Task: estimate the HSE06+D3 result for LaFI2 in R3m.
Answer: computed band gap 3.8 eV

Q: What does GGA-PBEsol give for NaBiS2 in R-3m (remark: doubtful)?
A: The orientationally averaged effective hole mass (harmonic average) is 0.806 mₑ.